{"formula": "alpha-HC(NH2)2SnI3", "sg": "Amm2", "xc": "HSE06", "theoretical least direct gap [eV]": 1.24}
{"formula": "tetragonal Y2O2IBr", "sg": "P4mm", "xc": "HSE06", "theoretical least direct gap [eV]": 4.77}
{"formula": "In2IBr", "sg": "P4/mmm", "xc": "HSE06", "theoretical least direct gap [eV]": 1.43}
{"formula": "tetragonal Co2SrRbO4", "sg": "I-4", "xc": "r²SCAN+U", "theoretical least direct gap [eV]": 1.09}
{"formula": "rhombohedral ReTa3Cs2O12", "sg": "R3m", "xc": "r²SCAN", "theoretical least direct gap [eV]": 2.41}
{"formula": "tetragonal BeSeO4", "sg": "I-4", "xc": "HSE06", "theoretical least direct gap [eV]": 6.91}
{"formula": "trigonal Bi3IrRh2Zr3", "sg": "P3m1", "xc": "HSE06", "theoretical least direct gap [eV]": 1.44}
{"formula": "trigonal Ti3Al2S6Cl6", "sg": "P-31m", "xc": "HSE06", "theoretical least direct gap [eV]": 1.21}
{"formula": "monoclinic AlNaTe2", "sg": "C2/c", "xc": "r²SCAN+rVV10", "theoretical least direct gap [eV]": 2.03}
{"formula": "Zn4GaPS4", "sg": "I-4", "xc": "HSE06", "theoretical least direct gap [eV]": 2.80}
{"formula": "cubic RhCaLiH6", "sg": "F-43m", "xc": "HSE06", "theoretical least direct gap [eV]": 4.77}
{"formula": "LiMnBi", "sg": "P4/nmm", "xc": "HSE06", "theoretical least direct gap [eV]": 1.20}